CuGa3As2Te2 in C2 by r2SCAN+rVV10 -> ρ 5.68 g/cm3, energy relative to competing phases 42 meV atom⁻¹, E_coh 3.38 eV/atom
Sb2TeS2 in R3m by r2SCAN+rVV10 -> ρ 5.38 g/cm3, energy relative to competing phases 44 meV atom⁻¹, E_coh 3.06 eV/atom
Fe7Sc(PO4)8 in P1 by r2SCAN+U -> ρ 2.56 g/cm3, energy relative to competing phases 47 meV atom⁻¹
Sc2CuSi3 in Fmmm by r2SCAN -> ρ 4.00 g/cm3, energy relative to competing phases 16 meV atom⁻¹, E_coh 4.97 eV/atom, density of states at the Fermi level 0.29 per eV per atom